Formula; Space group; Method; Shear elastic modulus [GPa]; Modulus of elasticity [GPa]
Zn2WO4; C2221; r2SCAN+U; 59; 158